wurtzite AlN alloyed with In at 16.7% of the cation sites, (0001) film, ε$_{xx}$ = ε$_{yy}$ = +3%, single SQS cell (Al$_{40}$In$_{8}$N$_{48}$) by DFT-LDA (remark: not checked against measurements) → longitudinal bulk acoustic wave velocity along the c axis, open circuit 8.86 km s⁻¹
wz-Al$_{0.75}$Sc$_{0.25}$N:Mg,Hf with 2.08% Mg and 2.08% Hf as percentages of all cation sites, no applied stress, one SQS realization with cell contents Al$_{34}$Sc$_{12}$HfMgN$_{48}$ by HSE06 hybrid DFT → longitudinal bulk acoustic wave velocity along the c axis, open circuit 9.00 km s⁻¹
wurtzite ZnO alloyed with Cd at 25% of the cation sites, (0001) film, ε$_{xx}$ = ε$_{yy}$ = +1%, single SQS cell (Zn$_{36}$Cd$_{12}$O$_{48}$) by r2SCAN+rVV10 (remark: not checked against measurements) → longitudinal bulk acoustic wave velocity along the c axis, open circuit 5.63 km s⁻¹
wz-GaN:Mg,Zr with 8.33% Mg and 8.33% Zr as percentages of all cation sites, no applied stress, one SQS realization with cell contents Ga$_{40}$Mg$_{4}$Zr$_{4}$N$_{48}$ by DFT-LDA (remark: not checked against measurements) → longitudinal bulk acoustic wave velocity along the c axis, open circuit 7.57 km s⁻¹
wurtzite GaN alloyed with Gd at 16.7% of the cation sites, no applied stress, one SQS realization with cell contents Ga$_{40}$Gd$_{8}$N$_{48}$ by DFT (PBEsol) (remark: not checked against measurements) → longitudinal bulk acoustic wave velocity along the c axis, open circuit 6.55 km s⁻¹
wurtzite GaN alloyed with Lu at 16.7% of the cation sites, (0001) film, ε$_{xx}$ = ε$_{yy}$ = -2%, single SQS cell (Ga$_{40}$Lu$_{8}$N$_{48}$) by r2SCAN+rVV10 (remark: not checked against measurements) → longitudinal bulk acoustic wave velocity along the c axis, open circuit 6.94 km s⁻¹
wurtzite Al0.67Sc0.33N with Lu on 12.5% of the cation sites, stress-free, one quasi-random Al26Sc16Lu6N48 cell by r2SCAN meta-GGA → longitudinal bulk acoustic wave velocity along the c axis, open circuit 7.29 km s⁻¹
wurtzite Al$_{0.67}$Sc$_{0.33}$N alloyed with Y at 16.7% of the cation sites, no applied stress, one SQS realization with cell contents Al$_{24}$Sc$_{16}$Y$_{8}$N$_{48}$ by DFT-LDA → longitudinal bulk acoustic wave velocity along the c axis, open circuit 7.60 km s⁻¹
wurtzite Al$_{0.67}$Sc$_{0.33}$N with substitutional Mg on 6.25% of cations, charge-compensated by N vacancies on 2.08% of the N sublattice, no applied stress, one SQS realization with cell contents Al$_{29}$Sc$_{16}$Mg$_{3}$N$_{47}$ by r2SCAN meta-GGA → longitudinal bulk acoustic wave velocity along the c axis, open circuit 8.54 km s⁻¹
wurtzite AlN alloyed with B at 20.8% of the cation sites, no applied stress, one SQS realization with cell contents Al$_{38}$B$_{10}$N$_{48}$ by DFT-LDA → longitudinal bulk acoustic wave velocity along the c axis, open circuit 11.24 km s⁻¹
wurtzite Al$_{0.67}$Sc$_{0.33}$N with Be on 8.33% of the cation sites and O on 8.33% of the anion sites, no applied stress, one SQS realization with cell contents Al$_{28}$Sc$_{16}$Be$_{4}$N$_{44}$O$_{4}$ by DFT (PBEsol) → longitudinal bulk acoustic wave velocity along the c axis, open circuit 8.06 km s⁻¹
wurtzite GaN with Ca on 8.33% of the cation sites and Ti on 8.33% of the cation sites, (0001) film at +2% biaxial strain, one quasi-random Ga40Ca4Ti4N48 cell by DFT-LDA (remark: not checked against measurements) → longitudinal bulk acoustic wave velocity along the c axis, open circuit 7.25 km s⁻¹
wurtzite GaN alloyed with Sc at 33.3% of the cation sites, no applied stress, one SQS realization with cell contents Ga$_{32}$Sc$_{16}$N$_{48}$ by r2SCAN+rVV10 (remark: not checked against measurements) → longitudinal bulk acoustic wave velocity along the c axis, open circuit 7.12 km s⁻¹
wurtzite GaN with substitutional Mg on 6.25% of cations, charge-compensated by N vacancies on 2.08% of the N sublattice, no applied stress, one SQS realization with cell contents Ga$_{45}$Mg$_{3}$N$_{47}$ by DFT (PBEsol) (remark: not checked against measurements) → longitudinal bulk acoustic wave velocity along the c axis, open circuit 7.79 km s⁻¹
wurtzite ZnO alloyed with Mg at 50% of the cation sites, (0001) film, ε$_{xx}$ = ε$_{yy}$ = -3%, single SQS cell (Zn$_{24}$Mg$_{24}$O$_{48}$) by r2SCAN meta-GGA (remark: not checked against measurements) → longitudinal bulk acoustic wave velocity along the c axis, open circuit 7.82 km s⁻¹
wurtzite Al$_{0.75}$Sc$_{0.25}$N:Hf with 6.25% cation-site substitution and 2.08% of cation sites vacant for charge compensation, (0001) film, ε$_{xx}$ = ε$_{yy}$ = 0%, single SQS cell (Al$_{32}$Sc$_{12}$Hf$_{3}$N$_{48}$) by DFT (PBEsol) (remark: not checked against measurements) → longitudinal bulk acoustic wave velocity along the c axis, open circuit 7.99 km s⁻¹
wurtzite Zn$_{0.67}$Mg$_{0.33}$O with substitutional Li on 4.17% of cations, charge-compensated by O vacancies on 2.08% of the O sublattice, no applied stress, one SQS realization with cell contents Zn$_{30}$Mg$_{16}$Li$_{2}$O$_{47}$ by HSE06 hybrid DFT (remark: not checked against measurements) → longitudinal bulk acoustic wave velocity along the c axis, open circuit 6.70 km s⁻¹
wurtzite AlN with Mg on 16.7% of the cation sites and Ta on 8.33% of the cation sites, (0001) film at -2% biaxial strain, one quasi-random Al36Mg8Ta4N48 cell by r2SCAN+rVV10 (remark: not checked against measurements) → longitudinal bulk acoustic wave velocity along the c axis, open circuit 9.36 km s⁻¹
wurtzite GaN:Ge with 18.8% cation-site substitution and 6.25% of cation sites vacant for charge compensation, no applied stress, one SQS realization with cell contents Ga$_{36}$Ge$_{9}$N$_{48}$ by HSE06 hybrid DFT (remark: not checked against measurements) → longitudinal bulk acoustic wave velocity along the c axis, open circuit 7.84 km s⁻¹
wurtzite Al$_{0.67}$Sc$_{0.33}$N:Ge with 6.25% cation-site substitution and 2.08% of cation sites vacant for charge compensation, no applied stress, one SQS realization with cell contents Al$_{28}$Sc$_{16}$Ge$_{3}$N$_{48}$ by HSE06 hybrid DFT → longitudinal bulk acoustic wave velocity along the c axis, open circuit 8.50 km s⁻¹
wurtzite AlN alloyed with Er at 25% of the cation sites, no applied stress, one SQS realization with cell contents Al$_{36}$Er$_{12}$N$_{48}$ by r2SCAN meta-GGA → longitudinal bulk acoustic wave velocity along the c axis, open circuit 7.49 km s⁻¹
wurtzite Zn0.67Mg0.33O with Y on 4.17% of the cation sites and compensating vacancies on 2.08% of the cation sites, stress-free, one quasi-random Zn29Mg16Y2O48 cell by r2SCAN meta-GGA (remark: not checked against measurements) → longitudinal bulk acoustic wave velocity along the c axis, open circuit 6.47 km s⁻¹
wurtzite GaN with Gd on 33.3% of the cation sites, (0001) film at 0% biaxial strain, one quasi-random Ga32Gd16N48 cell by DFT-LDA (remark: not checked against measurements) → longitudinal bulk acoustic wave velocity along the c axis, open circuit 5.84 km s⁻¹
wurtzite Al$_{0.83}$Sc$_{0.17}$N alloyed with Lu at 16.7% of the cation sites, no applied stress, one SQS realization with cell contents Al$_{32}$Sc$_{8}$Lu$_{8}$N$_{48}$ by HSE06 hybrid DFT → longitudinal bulk acoustic wave velocity along the c axis, open circuit 7.48 km s⁻¹